* Y–O bond cleavage in YF<sub>2</sub>(H<sub>2</sub>O)-OY(OH)<sub>2</sub>(H<sub>2</sub>O) (a cluster model of Y<sub>2</sub>O<sub>3</sub>) by HF<sub>2</sub>⁻ in aqueous solution, with 3 extra explicit water molecules and 1 M etchant, route where the new group first attaches to the metal: ωB97M-V/C-PCM//B3LYP-D4 (remark: this method missed its lab check; in ωB97M-V/SMD it lies below a neighboring minimum, so is no barrier from that side; includes the metal's uptake of water; the metal may hold too few waters; forms with a further bridge, which can be much lower, were left out) Gibbs energy of the third transition state relative to the separated reactants (Y-O breaks, 25 °C) -171.5 kJ/mol